First-principles data

an extra B atom in amorphous Ti42Si8N50, in one cell, at the most stable site, with nearby atoms N 1.50, N 1.50, Si 2.10, Ti 2.40, Ti 2.81, Ti 2.96, Ti 2.97 Å away / r²SCAN (remark: a learned potential made the glass) / vibrational frequency of B in the fixed host (lowest of three modes): 410 cm⁻¹ / vibrational frequency of B in the fixed host (middle of three modes): 730 cm⁻¹ / vibrational frequency of B in the fixed host (highest of three modes): 769 cm⁻¹